* zirconium diselenide (Fm$\bar{3}$m, #225): DFT-PBE (remark: doubtful) mean density of states in a window of roughly ±0.2 eV centred on E$_F$ 0.481 states/eV per atom
* Ba$_2$OI$_2$ (Cmmm, #65): PBE+D3(BJ) (remark: doubtful: it includes the strain energy of another functional's geometry) enthalpy of formation -2.24 eV per atom
* In$_2$AlAs$_3$ (Cc, #9), under biaxial strain of -2% in the (010) plane: PET-OMAD-S (machine-learned potential) mean atomic volume 25.7 Å³ per atom
* BaSrCa$_2$Ti$_4$O$_{12}$ (I4/mmm, #139), under biaxial strain of +1% in the (001) plane: DFT-PBE length of lattice vector a 5.618 Å, lattice constant c 15.61 Å, ρ 4.641 g/cc, mean nearest-neighbor separation 2.114 Å, distance from titanium to the closest atom in its first coordination shell 1.909 Å, longest Ti–neighbour distance in the first coordination sphere 1.994 Å
* TiMo$_3$S$_4$Se$_4$ (Pmm2, #25): DFT-r2SCAN (remark: doubtful: it includes the strain energy of another functional's geometry) enthalpy of formation -0.90 eV per atom
* Cd$_2$HgS$_3$ (I$\bar{4}$m2, #119), under biaxial strain of +1% in the (001) plane: DFT-r2SCAN lowest zone-centre optic mode frequency (negative when imaginary) 30.79 1/cm
* SnGe$_3$Se$_4$ (Pm, #6): DFT (LDA) electron effective mass 0.21 mₑ
* Zn$_2$SSe (P3m1, #156): Stillinger-Weber (force field) mean atomic volume 21.4 Å³ per atom